DFT results

formula & symmetry & theory & remark & TaNbO5–VNbO5 mixing energy (Pmc21 endmembers as reference) [meV/atom] \\
\hline
Nb2VTaO10 & Pm & TPSS & doubtful: it includes the strain energy of another functional's geometry & 3.292 \\